At the PBEsol level, monoclinic InGa3Al8As12 (Cm) shows a formation energy from the elements of -0.38 eV atom⁻¹. At the vdW-DF2 level, Mn3Al10 (P63/mmc) (remark: doubtful: it includes the strain energy of another functional's geometry) shows a formation energy from the elements of -0.25 eV atom⁻¹.